- NiAs2O4 in P42/mbc, (110) surface: r2SCAN+U ionization potential (IP) 6.25 eV
- GeO$_5$Sc$_2$ in C2/c: DFT (r2SCAN) bulk modulus B$_0$ 154 GPa
- F$_2$NNb in I4cm: DFT (r2SCAN) cell volume per atom 16.9 Å^3/atom
- NiAs-type ScTe in P6$_3$/mmc: G0W0 from r2SCAN G0W0 quasiparticle lifetime of electrons 2 eV above the Fermi level 1.6 fs, mean free path for inelastic scattering of 2 eV electrons at the G0W0 level 0.4 nm, mean free path for inelastic scattering of 5 eV electrons at the G0W0 level 0.6 nm, G0W0 quasiparticle lifetime of holes 2 eV below the Fermi level 15.8 fs, inelastic mean free path (IMFP) of 2 eV holes from G₀W₀ 7.4 nm